Calculated properties

In experiments on Zr2Ni (I4/mcm), a = 6.49, c = 5.27 Å (CuAl2 type). Calculations on C16 Zr2Ni (#140) with r²SCAN yield a lattice constant c of 5.242 Å.